According to r2SCAN, ZnGa3ON3 [#1] has a formation energy of -0.82 eV per atom.
At the r2SCAN+rVV10 level, RbNa2Sn2Br7 [#44] shows a formation energy of -1.32 eV per atom.